DFT results

| formula | case | method | remark | C_Q(¹⁷O) [MHz] | electric field gradient asymmetry parameter |
|---|---|---|---|---|---|
| amorphous InGaZnO4 (cooled at 270 K/ps) | O atom (bonded to 1 In and 2 Ga at 1.80 to 2.16 Å), defect-free, quenched sample 5 | r2SCAN | such values missed their lab check; a learned potential made the glass | 4.62 | 0.81 |